Within PBE0-D3(BJ)//ωB97X-D3(BJ), the gas-phase reaction of the precursor Rh(C2H4)(acac) with the co-reactant HBr, giving RhH(C2H4)(acac)Br by oxidative addition (acac: acetylacetonate) (remark: the same calculation in ωB97M-V missed its lab check on transition metals' reaction enthalpies) is found to have a reaction enthalpy at 298 K of -140.0 kJ/mol.
the gas-phase abstraction pathway from RhH(CO)4 + CF3 to Rh(CO)4 + CHF3 was studied in PW6B95-D3(BJ)//ωB97X-D3(BJ) (remark: the same calculation in ωB97M-V missed its lab check on transition metals' reaction enthalpies), where its reaction enthalpy at 298 K equals -162.8 kJ/mol.
the oxidative addition NiCl2(g) + GeH4(g) → NiH(GeH3)Cl2(g) was studied in ωB97M-V//ωB97X-D3(BJ) (remark: this method missed its lab check on transition metals' reaction enthalpies; spin-contaminated; a species has a lower, rearranged form), where its reaction enthalpy at 298 K equals 160.8 kJ/mol, its Gibbs energy of reaction at 100 °C and 1 bar equals 203.8 kJ/mol, its Gibbs energy of reaction at 200 °C and 1 bar equals 215.6 kJ/mol, its Gibbs energy of reaction at 300 °C and 1 bar equals 227.1 kJ/mol and its Gibbs energy of reaction at 400 °C and 1 bar equals 238.4 kJ/mol.
the gas-phase ligand-exchange reaction Hf(CH3)Cl3 + Al(CH3)3 → Hf(CH3)2Cl2 + Al(CH3)2Cl was studied in PBE0-D3(BJ)//ωB97X-D3(BJ) (remark: not checked against measurements), where its reaction enthalpy at 298 K equals 24.5 kJ/mol.
the protonolysis reaction Sn(CH3)3Cl(g) + HCl(g) → Sn(CH3)2Cl2(g) + CH4(g) was studied in PBE0-D3(BJ)//ωB97X-D3(BJ), where its reaction enthalpy at 298 K equals -113.1 kJ/mol.
Within PBE0-D3(BJ)//ωB97X-D3(BJ), the gas-phase protolysis Ta(CH3)3Cl2 + HBr → Ta(CH3)2BrCl2 + CH4 (remark: the same calculation in ωB97M-V missed its lab check on transition metals' reaction enthalpies) is found to have a reaction enthalpy at 298 K of -154.1 kJ/mol.
the protonolysis reaction Si(CH3)(OCH3)3(g) + CH3OH(g) → Si(OCH3)4(g) + CH4(g) was studied in ωB97M-V//ωB97X-D3(BJ), where its reaction enthalpy at 298 K equals -116.4 kJ/mol, its Gibbs energy of reaction at 100 °C and 1 bar equals -101.3 kJ/mol, its Gibbs energy of reaction at 200 °C and 1 bar equals -96.5 kJ/mol, its Gibbs energy of reaction at 300 °C and 1 bar equals -91.6 kJ/mol and its Gibbs energy of reaction at 400 °C and 1 bar equals -86.5 kJ/mol.
the protonolysis reaction ReCl5 + CH3CH(CH3)OH → Re(CH3CH(CH3)O)Cl4 + HCl in the gas phase was studied in PBE0-D3(BJ)//ωB97X-D3(BJ) (remark: the same calculation in ωB97M-V missed its lab check on transition metals' reaction enthalpies; strong spin-orbit coupling is left out), where its reaction enthalpy at 298 K equals -32.1 kJ/mol.
the gas-phase abstraction Ti(CH3)2Cp2 + CH3 → Ti(CH2)(CH3)Cp2 + CH4 was studied in r2SCAN-D4//ωB97X-D3(BJ) (remark: the same calculation in ωB97M-V missed its lab check on transition metals' reaction enthalpies), where its reaction enthalpy at 298 K equals -34.9 kJ/mol.
the insertion reaction Ga(CH3)3 + SiHCl → Ga(SiHClCH3)(CH3)2 in the gas phase was studied in r2SCAN-D4//ωB97X-D3(BJ), where its reaction enthalpy at 298 K equals -232.3 kJ/mol.
the gas-phase ligand-exchange reaction GaH2(CH3) + SiH4 → GaH3 + SiH3CH3 was studied in ωB97M-V//ωB97X-D3(BJ) (remark: not checked against measurements), where its reaction enthalpy at 298 K equals -8.7 kJ/mol, its Gibbs energy of reaction at 100 °C and 1 bar equals -4.8 kJ/mol, its Gibbs energy of reaction at 200 °C and 1 bar equals -4.1 kJ/mol, its Gibbs energy of reaction at 300 °C and 1 bar equals -3.5 kJ/mol and its Gibbs energy of reaction at 400 °C and 1 bar equals -3.0 kJ/mol.
Within r2SCAN-D4//ωB97X-D3(BJ), the gas-phase ligand-exchange reaction SiH3Br + AlH3 → SiH4 + AlH2Br (remark: not checked against measurements) is found to have a reaction enthalpy at 298 K of -81.3 kJ/mol.
Within PW6B95-D3(BJ)//ωB97X-D3(BJ), the gas-phase oxidative addition Ir(hfac)(CO)2 + SiH2Cl2 → IrH(SiHCl2)(hfac)(CO)2, hfac = 1,1,1,5,5,5-hexafluoropentane-2,4-dionate (hfac: hexafluoroacetylacetonate) (remark: the same calculation in ωB97M-V missed its lab check on transition metals' reaction enthalpies) is found to have a reaction enthalpy at 298 K of -43.5 kJ/mol.
the gas-phase ligand exchange Pt(CH3)3Cp + Si2H6 → PtH(CH3)2Cp + CH3SiH2SiH3 was studied in PW6B95-D3(BJ)//ωB97X-D3(BJ) (remark: not checked against measurements), where its reaction enthalpy at 298 K equals -51.7 kJ/mol.
Within CCSD(T)//ωB97X-D3(BJ), the insertion reaction SiH2Cl2 + GeH2 → GeH2ClSiH2Cl in the gas phase is found to have a reaction enthalpy at 298 K of -146.5 kJ/mol.
Within PBE0-D3(BJ)//ωB97X-D3(BJ), the gas-phase ligand exchange Rh(EtCp)(cod) + Al(CH3)3 → Rh(CH3)(cod) + Al(EtCp)(CH3)2 (cod: 1,5-cyclooctadiene) (remark: not checked against measurements) is found to have a reaction enthalpy at 298 K of 150.5 kJ/mol.